Calculations on Ti4C3O in Pm-3m with HSE06 hybrid DFT yield a calculated Eg of 0.00 eV.